First-principles data

formula  system  method  remark  result
an adlayer of N(CH3)2 on Si-terminated CoSi2(111)  1.12 nm² cell  r2SCAN+rVV10//rev-vdW-DF2  not checked against measurements; the surface itself rearranges; at best metastable in rev-vdW-DF2; a forced packing, past saturation  integral formation energy per adsorbate at 7.2 nm⁻² coverage, vs. CH4(g), NH3(g) and H2(g) 2.63 eV
an adlayer of CH on Ni/Si-terminated NiSi(111)  1.16 nm² cell  optB88-vdW//rev-vdW-DF2  not checked against measurements  mean reaction energy per adsorbate for forming the adlayer from CH4(g) and H2(g), at 0.9 nm⁻² 0.96 eV; mean reaction energy per adsorbate for forming the adlayer from CH4(g) and H2(g), at 3.5 nm⁻² 1.08 eV; mean reaction energy per adsorbate for forming the adlayer from CH4(g) and H2(g), at 5.2 nm⁻² 1.07 eV
SiCl adsorbed on Cu(111)  simulation cell of 0.9 nm² in the surface plane  optB88-vdW//rev-vdW-DF2  at best metastable in rev-vdW-DF2  integral formation energy per adsorbate at 7.8 nm⁻² coverage, vs. SiH4(g), HCl(g) and H2(g) -1.20 eV; integral formation energy per adsorbate at 8.9 nm⁻² coverage, vs. SiH4(g), HCl(g) and H2(g) -1.12 eV
an adlayer of SiH on Pt(111)  1.29 nm² cell  RPBE//rev-vdW-DF2  the surface itself rearranges  mean reaction energy per adsorbate for forming the adlayer from SiH4(g) and H2(g), at 7.0 nm⁻² -1.56 eV
an adlayer of SiH on Rh(111)  1.01 nm² cell  optB88-vdW//rev-vdW-DF2  lies above a mixture of thinner and denser layers in rev-vdW-DF2  mean reaction energy per adsorbate for forming the adlayer from SiH4(g) and H2(g), at 13.9 nm⁻² -0.97 eV
an adlayer of atomic Br on Si-terminated HfSi(210) (axes b < c < a)  1.07 nm² cell  optB88-vdW//rev-vdW-DF2  not checked against measurements  E_f per adsorbate at 0.9 nm⁻² (average, referenced to Br2(g)) -2.34 eV; E_f per adsorbate at 1.9 nm⁻² (average, referenced to Br2(g)) -2.33 eV; E_f per adsorbate at 2.8 nm⁻² (average, referenced to Br2(g)) -2.30 eV; E_f per adsorbate at 3.7 nm⁻² (average, referenced to Br2(g)) -2.28 eV; E_f per adsorbate at 5.6 nm⁻² (average, referenced to Br2(g)) -2.13 eV; E_f per adsorbate at 6.5 nm⁻² (average, referenced to Br2(g)) -2.06 eV
CH3O adlayer on the Si-terminated WSi2(112) surface (tetragonal phase)  simulation cell of 1.24 nm² in the surface plane  rev-vdW-DF2  not checked against measurements; the surface itself rearranges; at best metastable in rev-vdW-DF2; may be far too high, as forms that rebuild the surface were set aside  integral formation energy per adsorbate at 12.9 nm⁻² coverage, vs. CH4(g), H2O(g) and H2(g) 0.87 eV
an adlayer of atomic Br on Mo(110)  1.12 nm² cell  optB88-vdW//rev-vdW-DF2  at best metastable in rev-vdW-DF2; a forced packing, past saturation  E_f per adsorbate at 12.5 nm⁻² (average, referenced to Br2(g)) -1.48 eV
CH adsorbed on Ru(10-15)  simulation cell of 1.35 nm² in the surface plane  rev-vdW-DF2  -  mean reaction energy per adsorbate for forming the adlayer from CH4(g) and H2(g), at 13.3 nm⁻² 0.88 eV; mean reaction energy per adsorbate for forming the adlayer from CH4(g) and H2(g), at 14.8 nm⁻² 1.04 eV
adlayer of acac on Ru/Si-terminated CsCl-type RuSi(110)  1.7 nm² cell, acac: acetylacetonate  r2SCAN+rVV10//rev-vdW-DF2  not checked against measurements  integral formation energy per adsorbate at 0.6 nm⁻² coverage, vs. CH4(g), H2O(g) and H2(g) 5.15 eV; integral formation energy per adsorbate at 1.2 nm⁻² coverage, vs. CH4(g), H2O(g) and H2(g) 5.10 eV; integral formation energy per adsorbate at 1.8 nm⁻² coverage, vs. CH4(g), H2O(g) and H2(g) 5.17 eV; integral formation energy per adsorbate at 2.4 nm⁻² coverage, vs. CH4(g), H2O(g) and H2(g) 5.17 eV; integral formation energy per adsorbate at 2.9 nm⁻² coverage, vs. CH4(g), H2O(g) and H2(g) 5.24 eV; integral formation energy per adsorbate at 3.5 nm⁻² coverage, vs. CH4(g), H2O(g) and H2(g) 5.48 eV
CH3C adsorbed on Ni(111)  simulation cell of 0.85 nm² in the surface plane  r2SCAN+rVV10//rev-vdW-DF2  not checked against measurements; its magnetic state may differ from rev-vdW-DF2's  mean reaction energy per adsorbate for forming the adlayer from CH4(g) and H2(g), at 4.7 nm⁻² 1.53 eV
an adlayer of atomic C on Al/Ni-terminated NiAl(110)  0.94 nm² cell  rev-vdW-DF2  not checked against measurements; the surface itself rearranges; lies above a mixture of thinner and denser layers in rev-vdW-DF2  mean reaction energy per adsorbate for forming the adlayer from CH4(g) and H2(g), at 5.3 nm⁻² 2.65 eV